WC predicts that triclinic GeSiSn (P$\bar{1}$, no. 2) has a DOS near E$_F$ (about ±0.4 eV) of 0.062 states/eV per atom.
r2SCAN predicts that orthorhombic CdCu$_4$O$_6$Sr (Pmm2, no. 25) (+3.6% biaxial strain in the (001) plane, other dimensions held) has a DOS near E$_F$ (about ±0.4 eV) of 0.311 states/eV per atom and a mean in-plane normal stress in the tension-positive convention of 10.38 GPa.
N12 gives monoclinic Ga$_4$La$_2$MgNi$_4$Sc (C2/m, no. 12) a DOS near E$_F$ (about ±0.4 eV) of 0.773 states/eV per atom.
LDA predicts that monoclinic BIn$_4$NP$_4$ (Cm, no. 8) has a DOS near E$_F$ (about ±0.4 eV) of 0.059 states/eV per atom.
r2SCAN+rVV10 gives rhombohedral NbSe$_8$Ta$_3$ (R$\bar{3}$m, no. 166) a DOS near E$_F$ (about ±0.4 eV) of 0.487 states/eV per atom.
AM05 predicts that tetragonal Co$_4$Hf$_6$MoW (I4/mmm, no. 139) (on the lattice of Al6MoWCo4) has a DOS near E$_F$ (about ±0.4 eV) of 0.821 states/eV per atom.
PBEsol predicts that orthorhombic CuO$_2$Sr has a DOS near E$_F$ (about ±0.4 eV) of 0.640 states/eV per atom, a spin polarization around the Fermi energy of -3.45 % and a highest spin magnetic moment among all atomic sites of 0.086 Bohr magnetons.
HSE06 predicts that monoclinic HfIn$_5$Pt$_4$ (C2/m, no. 12) has a DOS near E$_F$ (about ±0.4 eV) of 0.210 states/eV per atom and a Hf$_3$Pt$_2$–In$_3$Pt$_2$ mixing energy (P$\bar{3}$m1 endmembers as reference) of -58.95 meV atom⁻¹.
HISS predicts that tetragonal C$_3$Cr$_4$NTi$_4$ (I4mm, no. 107) has a DOS near E$_F$ (about ±0.4 eV) of 0.245 states/eV per atom.
mBEEF gives orthorhombic Co$_4$NbTa$_4$W$_2$Zr (Amm2, no. 38) (+0.75% biaxial strain in the (001) plane) a DOS near E$_F$ (about ±0.4 eV) of 0.907 states/eV per atom.
SCAN+rVV10 predicts that orthorhombic Ag$_3$La$_4$Pt$_2$Zn$_3$ (Fmm2, no. 42) has a DOS near E$_F$ (about ±0.4 eV) of 0.638 states/eV per atom.
PBEsol gives trigonal Ga$_6$NSb$_5$ (P31m, no. 157) a DOS near E$_F$ (about ±0.4 eV) of 0.092 states/eV per atom and a GaN–GaSb mixing energy (P63mc endmembers as reference) of 114.0 meV atom⁻¹.
LDA predicts that rhombohedral Pt$_3$STe$_5$ (R3, no. 146) has a DOS near E$_F$ (about ±0.4 eV) of 0.382 states/eV per atom.
HSE06 gives orthorhombic As$_2$SeTeTi$_2$ (Imm2, no. 44) a DOS near E$_F$ (about ±0.4 eV) of 0.116 states/eV per atom and a TiAsTe–TiAsSe mixing energy (Immm endmembers as reference) of 21.17 meV atom⁻¹.
r2SCAN gives Mg6NbV2Pb3 (C2/m) a DOS near E$_F$ (about ±0.4 eV) of 0.387 states/eV per atom, a spin polarization around the Fermi energy of 4.45 % and a highest spin magnetic moment among all atomic sites of 2.751 Bohr magnetons.
HSE06 gives SrCaY2Au4Zn4 (No. 12) ((001) in-plane biaxial strain of +2.4%) (remark: doubtful: the average over energy may be far from the value at the Fermi level itself, and can even change the other way) a DOS near E$_F$ (about ±0.4 eV) of 0.524 states/eV per atom.